DFT results

hexagonal iron monotelluride; PBE (remark: doubtful); a-axis lattice constant 3.870 Å; unit-cell edge length c 5.337 Å; ρ 8.802 g cm⁻³; mean nearest-neighbour distance 2.602 Å; vs measured: a = 3.8, c = 5.65 Å (NiAs type); FeTe (P4/nmm): density 6.8 g/cm³
Hf₃V₃C₄ (hafnium vanadium carbide) (P3m1, trigonal); r2SCAN; N(E) within ~0.2 eV of E_F 0.354 states/eV per atom
TiCoSi (Pnma); PBE; atomic volume 13.0 Å^3/atom
elemental silicon; LDA; K_0 96 GPa; vs measured: bulk modulus 97.83 GPa (single crystal, from elastic constants)